{"formula": "Mo (single atom) / free-standing pristine 1L 1T-PtS2", "case": "at the saddle point for penetration through the sheet", "xc": "r²SCAN+rVV10", "deformation energy of the sheet [eV]": 2.67}
{"formula": "one chromium atom on an unsupported hexagonal BN monolayer with a 21.8° tilt boundary of five- and seven-membered rings, with B-B bonds", "case": "at the saddle point for penetration through the sheet", "xc": "r²SCAN+rVV10", "deformation energy of the sheet [eV]": 4.84}
{"formula": "single Zn atom on Se-deficient freestanding monolayer GaSe, one Se atom removed from the top surface", "case": "at the saddle point for penetration through the sheet", "xc": "r²SCAN+rVV10", "deformation energy of the sheet [eV]": 1.85}
{"formula": "one zirconium atom on an unsupported, defect-free monolayer of 1H-TaS2", "case": "at the saddle point for penetration through the sheet", "xc": "rev-vdW-DF2", "deformation energy of the sheet [eV]": 6.63}
{"formula": "one Cr atom on free-standing monolayer 1H-WSe2 with two Se vacancies, one in each face and as close as they can be", "case": "at the transition state for passing through", "xc": "r²SCAN+rVV10", "remark": "the top is a crossing of two electronic states", "deformation energy of the sheet [eV]": 3.56}
{"formula": "single Y atom on suspended 1H-MoS2 monolayer with three S-column vacancies surrounding a single ring", "case": "at the saddle point for penetration through the sheet", "xc": "r²SCAN+rVV10", "deformation energy of the sheet [eV]": 2.43}
{"formula": "lone zirconium atom on a free-standing one-layer 1H-WS2 membrane with one missing S atom in the top face", "case": "at the saddle point for penetration through the sheet", "xc": "r²SCAN+rVV10", "deformation energy of the sheet [eV]": 7.99}
{"formula": "one Pt atom on free-standing monolayer 1T-PtS2 with one S vacancy in the upper face", "case": "at the transition state for passing through", "xc": "r²SCAN+rVV10", "deformation energy of the sheet [eV]": 4.03}
{"formula": "single Sr adatom on a free-standing h-BN monolayer containing a single N vacancy", "case": "at the saddle point for penetration through the sheet", "xc": "r²SCAN+rVV10", "deformation energy of the sheet [eV]": 11.62}
{"formula": "In single atom + V_S(top) + V_S(bottom), nearest pair, in free-standing 1T-TiS2 monolayer", "case": "at the saddle point for penetration through the sheet", "xc": "r²SCAN+rVV10", "deformation energy of the sheet [eV]": 1.98}
{"formula": "one potassium atom on an unsupported, defect-free monolayer of 1H-TaS2", "case": "at the saddle point for penetration through the sheet", "xc": "rev-vdW-DF2", "deformation energy of the sheet [eV]": 6.32}
{"formula": "Cr (single atom) / free-standing pristine 1L 1T-SnS2", "case": "at the saddle point for penetration through the sheet", "xc": "r²SCAN+rVV10", "deformation energy of the sheet [eV]": 4.48}
{"formula": "1H-MoS2 monolayer, free-standing, with two side-by-side S vacancies in the upper S plane and one V atom", "case": "at the saddle point for penetration through the sheet", "xc": "r²SCAN+rVV10", "deformation energy of the sheet [eV]": 3.27}
{"formula": "Re (single atom) / free-standing pristine 1L GaS", "case": "at the saddle point for penetration through the sheet", "xc": "r²SCAN+rVV10", "remark": "the highest hop lies on one face, not in the crossing", "deformation energy of the sheet [eV]": 0.07}
{"formula": "single Al atom on freestanding 1T-TiS2 monolayer with one S vacancy in the top S layer", "case": "at the saddle point for penetration through the sheet", "xc": "r²SCAN+rVV10", "deformation energy of the sheet [eV]": 2.90}
{"formula": "Zr (single atom) / free-standing pristine 1L GaS", "case": "at the saddle point for penetration through the sheet", "xc": "r²SCAN+rVV10", "deformation energy of the sheet [eV]": 4.94}